{"compound": "F-substituted a-HfO2 that started with 6.7 OH per nm², with 3.3 F per nm² replacing OH", "system": "recoil ejection of HfF2 from the surface, Hf at z_top − 1.91 Å (z_top = highest atom), HfF2 kicked as one unit along the outward normal with its shared ligands, bonded to the surface via 4 Hf-O and 1 F-Hf, A = 1.19 nm², T = 0 K, 13.9 eV recoil, single trajectory, fragment = kicked atoms + ligands that went with them − any that came off", "method": "r2SCAN molecular dynamics", "remark": "may be off, as the trajectory didn't conserve energy well; a learned potential made the glass", "total on-site magnetic moment of the departing fragment's atoms at 263.28 fs [μB]": 0.00}
{"compound": "α-quartz SiO2(0001) with 9.7 geminal silanols per nm² after addition of 0.7 HF per nm²", "system": "recoil ejection of SiF(OH) from the surface, one trajectory at 0 K in a 1.44 nm² cell, SiF(OH) recoiling as a unit along the outward normal with 18.82 eV, with 2 Si-O bonds to the surface and Si 3.17 Å under the highest atom, departing fragment: kicked atoms with clinging ligands, less any broken away", "method": "r2SCAN molecular dynamics", "remark": "may be off, as the trajectory didn't conserve energy well", "total on-site magnetic moment of the departing fragment's atoms at 138.2 fs [μB]": 0.00, "total on-site magnetic moment of the departing fragment's atoms at 175.55 fs [μB]": 0.00, "total on-site magnetic moment of the departing fragment's atoms at 218.84 fs [μB]": 0.00, "total on-site magnetic moment of the departing fragment's atoms at 251.13 fs [μB]": 0.00, "total on-site magnetic moment of the departing fragment's atoms at 281.71 fs [μB]": 0.00}
{"compound": "initially bare Al(111), then modified (added Br: 4.8 per nm²)", "system": "recoil ejection of Br from the surface, kick along the outward normal to the Br atom, which has 1 Br-Al bond to the surface and is outermost, 0.83 nm² cell at 0 K, one trajectory after a recoil of 3.912 eV, the departing fragment being the kicked atoms with any ligands that hung on them, less any that have broken away", "method": "r2SCAN molecular dynamics", "total on-site magnetic moment of the departing fragment's atoms at 16.99 fs [μB]": 0.00, "total on-site magnetic moment of the departing fragment's atoms at 36.05 fs [μB]": 0.00, "total on-site magnetic moment of the departing fragment's atoms at 57.65 fs [μB]": 0.00, "total on-site magnetic moment of the departing fragment's atoms at 81.03 fs [μB]": 0.00, "total on-site magnetic moment of the departing fragment's atoms at 108.3 fs [μB]": 0.06, "total on-site magnetic moment of the departing fragment's atoms at 143.36 fs [μB]": 0.08}
{"compound": "fluorinated α-Al2O3(0001), with 15.3 bridging F per nm², then modified (O replaced by 2 F: 2.2 per nm²)", "system": "recoil ejection of AlF from the surface, one trajectory at 0 K in a 1.37 nm² cell, AlF recoiling as a unit along the outward normal with 13.36 eV, with 4 Al-F bonds to the surface and Al 1.34 Å under the highest atom, departing fragment: kicked atoms with clinging ligands, less any broken away", "method": "r2SCAN molecular dynamics", "total on-site magnetic moment of the departing fragment's atoms at 77.43 fs [μB]": 0.00, "total on-site magnetic moment of the departing fragment's atoms at 97.37 fs [μB]": 0.04, "total on-site magnetic moment of the departing fragment's atoms at 118.1 fs [μB]": 0.16}
{"compound": "reconstructed a-InGaZnO4 surface with OH, where Cl has displaced OH at 3.4 per square nanometre", "system": "recoil ejection of InCl from the surface, one trajectory at 0 K in a 1.16 nm² cell, InCl recoiling as a unit along the outward normal with 14.02 eV, with 4 In-O bonds to the surface and In 1.89 Å under the highest atom, departing fragment: kicked atoms with clinging ligands, less any broken away", "method": "r2SCAN molecular dynamics", "remark": "a learned potential made the glass", "total on-site magnetic moment of the departing fragment's atoms at 13.3 fs [μB]": 0.00, "total on-site magnetic moment of the departing fragment's atoms at 25.3 fs [μB]": 0.00, "total on-site magnetic moment of the departing fragment's atoms at 40.3 fs [μB]": 0.00, "total on-site magnetic moment of the departing fragment's atoms at 55.3 fs [μB]": 0.00, "total on-site magnetic moment of the departing fragment's atoms at 73.3 fs [μB]": 0.00, "total on-site magnetic moment of the departing fragment's atoms at 95.8 fs [μB]": 0.33}